Simulation summary

We ran PET-OMAD-S (machine-learned potential) on GaIn2P2As in No. 44 (remark: without LO-TO splitting) and found that its highest optical phonon frequency at Γ is 328 1/cm.